First-principles data

With r2SCAN+U, we obtain for tetragonal CrNbO4 (chromium niobate) (space group I4_1md, No. 109) (temperature: 600) (remark: without scattering by spins) a phonon thermal conductivity κph in the direction where it is highest, from the Boltzmann equation with r2SCAN+U at 600 K of 5.35 W/(m·K), a r2SCAN+U BTE mean phonon thermal conductivity at 600 K neglecting phonon-isotope scattering of 4.87 W/(m·K), a r2SCAN+U phonon thermal conductivity in the a direction at 600 K from Boltzmann transport theory of 4.63 W/(m·K), a b-axis lattice thermal conductivity κl at T = 600 K from Boltzmann transport theory at the r²SCAN+U level of 4.63 W/(m·K) and a phonon thermal conductivity in the c direction at 600 K from the BTE with r2SCAN+U force constants of 5.35 W/(m·K).